First-principles data

Calculations on the first transition state in the aqueous cleavage of the Si-Cl bond of Si(SiH3)3-Cl (a cluster model of silicon after a halogen's etch) by water (4 further explicit waters, in pure water, associative path; at this point: Si-O forms) with ωB97M-V/SMD//B3LYP-D4 yield a Wiberg bond index (WBI) for the Si-Cl bond to the departing group of 0.55, an IAO atomic charge at the Si centre of 0.28 e, a charge of the departing Cl atom in the intrinsic atomic orbital basis of -0.54 e and a Wiberg bond index of the forming Si–O bond of 0.25.

With hybrid DFT (HSE06), we obtain for an aluminum substitutional on gallium paired with a magnesium substitutional on gallium in monoclinic Ga2O3 (ground-state configuration in each charge state) (remark: the supercell may bias an open shell's anisotropy; not checked against measurements) a (0/-1) charge transition level above the VBM at -1.5% hydrostatic volume change of 0.822 eV, a (0/-1) charge transition level above the VBM at +1.5% hydrostatic volume change of 0.849 eV, a Fermi level above EV at which the stable charge state changes between 0 and -1, with -2% biaxial strain in the (001) plane of 0.814 eV, a Fermi level above EV at which the stable charge state changes between 0 and -1, with +2% biaxial strain in the (001) plane of 0.752 eV, a defect level E(0/-1) − Ev, uniaxially stressed along [100] to -1% strain of 0.837 eV and a defect level E(0/-1) − Ev, uniaxially stressed along [100] to +1% strain of 0.830 eV.

Calculations on an In atom (bonded to 5 O at 2.10 to 2.17 Å) in amorphous In-Ga oxide (In:Ga = 1:2) (defect-free, quenched sample 5) with LAK on r²SCAN geometries (remark: such values missed their lab check, which had only other elements; a learned potential made the glass) yield a ¹¹⁵In NMR quadrupolar coupling parameter C_Q of 183 MHz.

With RPBE//rev-vdW-DF2, we obtain for CH3CHI adsorbed on Rh(111) with an I precoverage of 5.0 nm⁻² (supercell area of 1.01 nm²) (remark: the same calculation in rev-vdW-DF2 missed its lab check on clean surfaces) a reaction energy to form it from the gases CH4, HI and H2 of 3.09 eV.

Calculations on heavily doped AlP (F-43m) with 1.56% substitution of Al by Be ([Be] = 3.8×10²⁰ cm⁻³) (periodic dopants in the neutral charge state, lattice vectors of the r2SCAN-relaxed undoped host) with DFT (r2SCAN) (remark: not checked against measurements) yield a spin-orbit correction to the Fermi level's depth below the valence band maximum of the undoped host with rigid bands at the same hole density of 0.019 eV.

Calculations on the band of the antisymmetric Zn-O stretch of O bonded to Al and two Zn (mixed with the skeletal bend at Al bonded to two Cl and two O; one mode per cell) at the reacting site before the step O-AlCl2* + H2O → O-AlCl(OH)* + HCl (earlier: AlCl3 monomer binds at O-H and loses Cl as HCl) on amorphous InGaZnO4 surface with 6.9 OH groups per nm² (1.2 nm² surface cell) with DFT-PBEsol (remark: one small patch, and a learned potential made the glass) yield a mean length of the bonds involved in the stretch of 1.937 Å.

Calculations on a neutral S atom on Si's site in clean Si(001)-(2×1) (2.36 nm² supercell) with RPBE//r²SCAN+rVV10 (remark: r2SCAN+rVV10 missed its lab check; includes a rearrangement of the surface; the reference's carrier lies at the surface, so it depends on that one's depth) yield an energy of the atom in the fourth layer under a dimer row relative to the ninth layer of -1.55 eV.

Calculations on BaZrO3 perovskite with 2 Er on Zr sites and 1 oxygen vacancy per 8 f.u. (most stable configuration found, relaxed to zero stress, Pmm2, apc ≤ bpc ≤ cpc) with DFT (LDA) (remark: the same calculation in r2SCAN+rVV10 missed its lab check; the cell is polar, so this may be a frozen ferroelectric's response) yield a frequency of the soft mode polarized along a of 78 cm⁻¹, a b-axis soft-mode frequency of 122 cm⁻¹, a soft-mode frequency ωs in the c direction of 138 cm⁻¹, a relative contribution of the soft mode to the lattice dielectric constant along a of 0.11, a soft-mode dielectric strength normalised to the sum over all polar phonons (E ∥ b) of 0.20 and a soft-mode fraction of the ionic dielectric tensor component ε_ion,cc of 0.16.

With RPBE, we obtain for manganese diffusion along the CSL heterointerface of Cu(111) and O-terminated α-phase Al2O3(0001) (13:4 coincidence cell, rotation angle 13.9°, Al2O3 strained by -4.2% and -4.2%) (remark: the same calculation in r2SCAN missed its lab check; an idealized interface) an energy of substitutional Mn relative to the lowest-energy Mn configuration there of 0.26 eV.

Calculations on the Al(CH3)3* → Al(CH3)2* + CH3* step on a mixed Al/Sc-terminated Al3Sc(111) slab carrying 2.5 co-adsorbed acac per nm² (2.03 nm² cell, acac: acetylacetonate) with r²SCAN+rVV10//rev-vdW-DF2 (remark: this method puts whole depositions too far uphill; the layer rearranges into a higher form than its reference, and a lower one may exist) yield a reaction energy for separately adsorbed reactants and products of -0.52 eV.

With ωB97X-D3(BJ), we obtain for gaseous CrO2H(NMe2)⁺ (doublet, rearranged, cation of: (dimethylamido)hydridodioxochromium) a minimum internuclear distance r_min(Cr–O) of 1.518 Å, a minimum internuclear distance r_min(Cr–H) of 2.540 Å and a distance between the chromium and nitrogen atoms of 1.889 Å.

With HISS, we obtain for W on Si's site near the interface of SiO2 on Si3N4 (1.2 Å into the amorphous SiO2 from interface 2, at a site bonded to 1 N + 3 O, Fermi level at the VBM of amorphous Si3N4, against bcc W and Si) (remark: one site in one model; includes a wider rearrangement of the stack; not converged with the cell's size; a hybrid's energy for a metal is a doubtful reference; not checked against measurements) a ΔEf, charge state -2 of 13.03 eV.

Calculations on polar orthorhombic (Pca21) ZrO2 with In on 6.25% of the cation sites and compensating vacancies on 1.56% of the O sites ((111) film at 0% biaxial strain, one quasi-random Zr30In2O63 cell, uniform polarization reversal through the tetragonal structure) with r²SCAN+rVV10 (remark: not checked against measurements) yield an activation barrier for ferroelectric switching of 29.7 meV per formula unit, an energy of the polarization-reversed state with respect to the starting state, for a fixed dopant arrangement of 0.6 meV per formula unit, a ½ΔP on switching, c-axis component of 49.6 μC/cm2 and an out-of-plane spontaneous polarisation of 28.9 μC/cm2.

With harmonic transition-state theory on RPBE//rev-vdW-DF2, we obtain for the reaction AlH3(N(CH3)3)* → AlH3* + N(CH3)3* on Al/Ir-terminated IrAl(110) precovered with 9.8 F per nm² (supercell area of 1.02 nm²) (remark: the surface itself rearranges; a bond is so stretched that an adsorbate may be little more than its pieces; the layer rearranges into a lower form than its reference; it may split as it lands; the layer has a lower arrangement that the search missed; counts from the reactant's rearranged layer; the search may have missed a lower arrangement of the layer; may include a further rebuilding of the surface; no saddle was found on the path; may be too fast, as any rise to the separated fragments isn't counted) a decadic logarithm of the forward rate coefficient in s⁻¹ at 200 °C of 11.1, a decadic logarithm of the forward rate coefficient in s⁻¹ at 300 °C of 12.0 and a decadic logarithm of the forward rate coefficient in s⁻¹ at 400 °C of 12.6.

With DFT (r2SCAN), we obtain for an O vacancy near the a-Al2O3/ZnO(11-20) interface (5.3 Å into the amorphous Al2O3 from interface 1, total charge 0, reaction: the O vacancy + H2 → 2 H on its cations) (remark: one path at one site in one model; not checked against measurements) an ETS − EIS of 0.65 eV, a reverse reaction barrier of 1.80 eV and a reaction energy (negative = exothermic) of -1.15 eV.

Calculations on the reaction Ge-Ge + NH3 → Ge-NH2 + H-Ge of one molecule with one Ge-Ge bond in vitreous GeSe (at one 2.5 Å bond picked for a low transition state, with the attacked Ge bonded to 4 Ge, and the leaving Ge to 3 Se and 1 Ge at angles of 92°, 93° and 148° to the bond) with r²SCAN+rVV10 (remark: a learned potential made the glass) yield a ΔZPE of the pre-reaction complex (vs. free molecule + bare glass) of 0.12 eV.